DFT (PBEsol) run on CaScPb6 in P4/mmm (remark: doubtful) finished: near-Fermi-level density of states (DOS, window half-width ≈ 0.2 eV) = 0.604 states/eV per atom